Calculated properties

compound	symmetry	functional	remark	enthalpy of mixing ΔH_mix from the C2/m end members Pt5PdS12 and Pt5PdTe12 [meV atom⁻¹]
monoclinic Pt5PdTe9S3	Cm, #8	BEEF-vdW	doubtful: it includes the strain energy of another functional's geometry	37.00